First-principles data

crystal & case & method & remark & result \\
\hline
polar Pca2_1 Hf$_{0.5}$Zr$_{0.5}$O$_{2}$(001) slab between the O faces of two IrO$_{2}$(100) electrodes shorted together & 8 cation planes thick, ordered alloy, rutile IrO2 strained to fit the film, abrupt single-domain model, polarization counted from cubic fluorite, with 1/2 O removed for each outermost cation at its top interface & TASK on r2SCAN+rVV10 geometries & not checked against measurements; an electrode reconstructed & ΔΦ$_{Bn}$ (mean of top and bottom interfaces, up minus down polarization) 0.85 eV \\
polar Pca2_1 Hf$_{0.5}$Zr$_{0.5}$O$_{2}$(001) slab between the Ti faces of two TiN(111) electrodes shorted together & 8 cation planes thick, ordered alloy, rock-salt TiN strained to fit the film, abrupt single-domain model, polarization counted from cubic fluorite, with 1/2 H added for each outermost cation at its top interface & RPBE on r2SCAN+rVV10 geometries & not checked against measurements & ΔΦ$_{Bn}$ (mean of top and bottom interfaces, up minus down polarization) 0.49 eV; energy difference between polarization states (up minus down) -0.14 J/m^2 \\
shorted Hf$_{0.5}$Zr$_{0.5}$O$_{2}$-based FeCAP (Pca21 phase, (001) orientation) with CoSi$_{2}$(001) electrodes terminated by silicon & 8 cation planes thick, ordered alloy, fluorite-type CoSi2 strained to fit the film, abrupt single-domain model, polarization counted from cubic fluorite, with 1/2 H added for each outermost cation at its top interface & RPBE on r2SCAN+rVV10 geometries & not checked against measurements; the electrode is strained by up to 5.1% & ΔΦ$_{Bn}$ (mean of top and bottom interfaces, up minus down polarization) -0.21 eV; energy difference between polarization states (up minus down) 0.49 J/m^2 \\
CoAl(001)/PbZr$_{0.5}$Ti$_{0.5}$O$_{3}$(001)/CoAl(001) capacitor (P4mm film, Co-terminated electrodes) under short-circuit boundary conditions & 16 cation planes thick, ending in (Zr,Ti)O2 below and PbO above, ordered alloy, CsCl-type CoAl strained to fit the film, abrupt single-domain model & r2SCAN+rVV10 & not checked against measurements; sensitive to spin; a band edge is near the Fermi level in r2SCAN+rVV10, so carriers may spill into the film & ΔΦ$_{Bn}$ (mean of top and bottom interfaces, up minus down polarization) 0.10 eV \\
short-circuited Ru/wz-AlN/Ru heterostructure with all layers (0001)-oriented & 8 cation planes thick, hcp Ru strained to fit the film, abrupt single-domain model, with 1/3 H added for each outermost cation at its top interface & LDA on r2SCAN+rVV10 geometries & not checked against measurements; sensitive to the k-mesh & ΔΦ$_{Bn}$ (mean of top and bottom interfaces, up minus down polarization) -0.09 eV \\
shorted FeCAP made of (001)-oriented Pca21 Hf$_{0.5}$Zr$_{0.5}$O$_{2}$ and W(110) electrodes & 8 cation planes thick, ordered alloy, bcc W strained to fit the film, abrupt single-domain model, polarization counted from cubic fluorite, with Mg in place of all the outermost cations and 1 O removed for each outermost cation at its top interface & RPBE on r2SCAN+rVV10 geometries & not checked against measurements & ΔΦ$_{Bn}$ (mean of top and bottom interfaces, up minus down polarization) -0.29 eV; energy difference between polarization states (up minus down) -0.10 J/m^2 \\
a shorted capacitor of wurtzite Al0.67Sc0.33N (0001) between Mo(110) electrodes & 8 cation planes thick, ordered alloy with zigzag chains of the rarer cation, bcc Mo strained to fit the film, abrupt single-domain model, with 1/3 N added for each outermost cation at its top interface & r2SCAN+rVV10 & not checked against measurements; an electrode reconstructed & ΔΦ$_{Bn}$ (mean of top and bottom interfaces, up minus down polarization) 0.01 eV; energy difference between polarization states (up minus down) -0.71 J/m^2; top-electrode voltage at which both polarization states are equally stable (to first order) 0.32 V \\
shorted capacitor of wurtzite Al0.67Sc0.33N (0001) on Mo(110) and under Ru(0001) & 8 cation planes thick, ordered alloy with zigzag chains of the rarer cation, bcc Mo and hcp Ru strained to fit the film, abrupt single-domain model & PBEsol on r2SCAN+rVV10 geometries & not checked against measurements & ΔΦ$_{Bn}$ (mean of top and bottom interfaces, up minus down polarization) -0.10 eV \\
polar Pca2_1 HfO$_{2}$(001) slab between the Ti faces of two TiN(111) electrodes shorted together & 8 cation planes thick, rock-salt TiN strained to fit the film, abrupt single-domain model, polarization counted from cubic fluorite, with 1/2 O added for each outermost cation at its top interface & PBEsol on r2SCAN+rVV10 geometries & not checked against measurements & ΔΦ$_{Bn}$ (mean of top and bottom interfaces, up minus down polarization) -0.15 eV; energy difference between polarization states (up minus down) 0.00 J/m^2 \\
shorted capacitor of wurtzite Al0.67Sc0.33N (0001) on Ti-ended TiN(111) and under W(110) & 8 cation planes thick, ordered alloy with zigzag chains of the rarer cation, rock-salt TiN and bcc W strained to fit the film, abrupt single-domain model & RPBE on r2SCAN+rVV10 geometries & not checked against measurements; the bottom electrode is strained by up to 5.6% & ΔΦ$_{Bn}$ (mean of top and bottom interfaces, up minus down polarization) -0.29 eV; energy difference between polarization states (up minus down) -0.98 J/m^2 \\